When the cation-first In4PAs3/AlIn3As4 interface with AlIn3As4 under +0.5% strain is calculated with LDA (remark: positive if it keeps its carrier in the second material), the valence band offset is -0.0928 eV and the conduction band offset is -0.198 eV.
We ran r²SCAN+rVV10 on NaSnBr3 (R-3) and found that its net moment is 0.00 μB per atom.
We ran r²SCAN on ErNi2Si2 (I4/mmm) (remark: 4f moments left out) and found that its net moment is 0.00 μB per atom.
We ran r²SCAN+rVV10 on GdSCl (Pmmn) and found that its density is 4.61 g/cm³, its energy above competing phases is 38 meV/atom and its cohesive energy is 5.38 eV/atom.
We ran r²SCAN on MnCu3 (Pm-3m) and found that its net moment is 0.00 μB per atom.
When ThSn2O4 (I4/mmm) is calculated with vdW-DF-cx, the computed band gap is 1.38 eV.
We ran PBE on Pt(111) at −2% strain, 170 °C, 1000 Pa and found that its lowest exchange energy with the second layer is 0.00 eV, its barrier of O + H is 0.97 eV, its barrier of OH + H is 0.22 eV and its log10 of the cleaning time in seconds is -2.07.
When the calculated (HF)2(HBr)2(H2O) structure is calculated with counterpoise-corrected MP2/CBS with CCSD(T) correction for pairs, the share of the interaction beyond pairs is 37.3 % and the hold on the loosest molecule is 18.5 kJ/mol.
When tetragonal rubidium tantalate is calculated with r²SCAN, the density is 7.86 g/cm³, the energy above competing phases is 21 meV/atom and the cohesive energy is 6.28 eV/atom.
When CaThSi3 (Cmcm) is calculated with r²SCAN+rVV10, the energy of formation is -0.62 eV per atom.
We ran GGA-PBE on the H–Si–Si–CH3 surface dimer and found that its strain and crowding energy is 0.09 eV per dimer and its ionisation energy is 4.11 eV.
We ran r²SCAN on CuGaSe2, doped with 10^16.2 cm⁻³ Cd, grown at 525 °C with anion share 1 and copper share 1 and found that its acceptor level is 0.0408 eV and its log10 of the compensating charge per cm³ is 18.09.
We ran HSE on sodium magnesium hydride (R-3) and found that its computed band gap is 4.91 eV.
When BaPtP (P2_13) is calculated with r²SCAN, the volume is 23.6 Å³ per atom.
We ran r²SCAN+rVV10 on nickel diselenide (Pnnm) (remark: the magnetic order is undecided) and found that its largest atomic moment is 0.49 μB, its magnetisation is 0.09 T, its size of the spin polarisation at Fermi level is 16 % and its lead of parallel spins over the best other order is 1.7 meV per magnetic atom.
When a fluorite-type platinum dialuminide(110) slab (Fm-3m) is calculated with r²SCAN, the surface energy is 1.50 J/m².